DFT results

Within GGA-PBEsol, In$_4$PSb$_3$ (Cm, no. 8) is found to have a mean distance from In to its 4 nearest neighbours of 2.757 Å.

Al$_2$In$_2$BP$_5$ (Cm, no. 8) was studied in r²SCAN, where its mean distance from In to its 4 nearest neighbours equals 2.520 Å and its mean distance from Al to its 4 nearest neighbours equals 2.367 Å.

In$_5$Ga$_3$Al$_2$As$_{10}$ (Pm, no. 6) was studied in GGA-PBE, where its mean distance from In to its 4 nearest neighbours equals 2.654 Å and its mean distance from Ga to its 4 nearest neighbours equals 2.512 Å.

In2GaAl2P5 (Cm) was studied in GGA-PBEsol, where its mean distance from In to its 4 nearest neighbours equals 2.502 Å.

AlInGaAs$_3$ (Cc, no. 9) was studied in r²SCAN, where its mean distance from In to its 4 nearest neighbours equals 2.628 Å and its mean distance from Al to its 4 nearest neighbours equals 2.461 Å.

YInAlN3 (Cm) was studied in GGA-PBE, where its mean distance from In to its 4 nearest neighbours equals 2.156 Å.

Within GGA-PBEsol, Al$_2$In$_2$PAs$_3$ (Pm, no. 6) is found to have a mean distance from In to its 4 nearest neighbours of 2.599 Å and a mean distance from Al to its 4 nearest neighbours of 2.445 Å.

Within GGA-PBEsol, AlIn2Ga3P6 (Cm) is found to have a mean distance from In to its 4 nearest neighbours of 2.503 Å and a mean distance from Al to its 4 nearest neighbours of 2.392 Å.

Sr$_2$Al$_3$InS$_8$ (Pm, no. 6) was studied in GGA-PBE, where its mean distance from In to its 4 nearest neighbours equals 2.486 Å and its mean distance from Al to its 4 nearest neighbours equals 2.287 Å.

Within GGA-PBEsol, InGa$_3$P$_2$Sb$_2$ (Fmm2, no. 42) is found to have a mean distance from In to its 4 nearest neighbours of 2.665 Å.

Within GGA-PBE, In$_2$PSb (Cm, no. 8) is found to have a mean distance from In to its 4 nearest neighbours of 2.729 Å.

Al$_7$InSb$_7$As (Cm, no. 8) was studied in GGA-PBEsol, where its mean distance from In to its 4 nearest neighbours equals 2.765 Å and its mean distance from Al to its 4 nearest neighbours equals 2.650 Å.

Within GGA-PBEsol, Hg$_2$AlIn$_3$Se$_8$ (C2, no. 5) is found to have a mean distance from In to its 4 nearest neighbours of 2.607 Å and a mean distance from Al to its 4 nearest neighbours of 2.419 Å.

Within GGA-PBEsol, YInGa$_4$Al$_2$N$_8$ (Pm, no. 6) is found to have a mean distance from In to its 4 nearest neighbours of 2.108 Å and a mean distance from Y to its 4 nearest neighbours of 2.166 Å.

Y$_3$InGa$_3$AlN$_8$ (Pm, no. 6) was studied in GGA-PBE, where its mean distance from In to its 4 nearest neighbours equals 2.157 Å and its mean distance from Y to its 4 nearest neighbours equals 2.234 Å.

Within r²SCAN, In$_4$GaP$_2$Sb$_3$ (Cm, no. 8) is found to have a mean distance from In to its 4 nearest neighbours of 2.722 Å and a mean distance from Ga to its 4 nearest neighbours of 2.583 Å.

Within GGA-PBEsol, In2Al3B3N8 (Pm) is found to have a mean distance from In to its 4 nearest neighbours of 2.102 Å.

Within LDA, InAl$_2$N$_3$ (Cm, no. 8) is found to have a mean distance from In to its 4 nearest neighbours of 2.117 Å.

Al3InB2P2As4 (C2) was studied in GGA-PBE, where its mean distance from In to its 4 nearest neighbours equals 2.544 Å and its mean distance from Al to its 4 nearest neighbours equals 2.402 Å.

Within GGA-PBEsol, Al3InP2As2 (Pm) is found to have a mean distance from In to its 4 nearest neighbours of 2.552 Å and a mean distance from Al to its 4 nearest neighbours of 2.426 Å.

In$_6$S$_7$ (P2$_1$/m, no. 11) was studied in GGA-PBEsol, where its mean distance from In to its 4 nearest neighbours equals 2.675 Å.

In$_3$Ga$_2$P$_3$As$_2$ (Cm, no. 8) was studied in GGA-PBE, where its mean distance from In to its 4 nearest neighbours equals 2.609 Å.

Within GGA-PBE, AlInGa4N6 (Cm) is found to have a mean distance from In to its 4 nearest neighbours of 2.158 Å and a mean distance from Ga to its 4 nearest neighbours of 1.976 Å.

Lu$_3$Pt$_3$In$_2$Sn (Amm2, no. 38) was studied in r²SCAN, where its mean distance from In to its 4 nearest neighbours equals 2.806 Å.